DFT results

At the r2SCAN meta-GGA level, an ordered alloy with Ir on 1 of 16 Mo sites in Mo in Im-3m (neutral Mo15Ir cell of symmetry Pm-3m, in tension along [100], other stresses relaxed) shows a length of the most stretched Mo–Mo bond at 0% tensile strain of 3.183 angstrom, a length of the most stretched Mo–Mo bond at 1% tensile strain of 3.217 angstrom, a length of the most stretched Mo–Mo bond at 2.5% tensile strain of 3.268 angstrom, a length of the most stretched Mo–Mo bond at 5% tensile strain of 3.353 angstrom, a length of the most stretched Mo–Mo bond at 7.5% tensile strain of 3.441 angstrom and a length of the most stretched Mo–Mo bond at 10% tensile strain of 3.534 angstrom.
According to r2SCAN meta-GGA, Mo3Al in Pm-3n (Cr3Si-type structure, in tension along [100], other stresses relaxed) has a length of the most stretched Mo–Mo bond at 12.5% tensile strain of 2.782 angstrom, a length of the most stretched Mo–Mo bond at 15% tensile strain of 2.844 angstrom and a length of the most stretched Mo–Mo bond at 17.5% tensile strain of 2.906 angstrom.